DFT results

Cr2SiO5 (space group I41/amd); r2SCAN meta-GGA; bulk modulus K 211 GPa
PtSbSe (space group P2_13, #198); DFT-LDA; bulk modulus K 122 GPa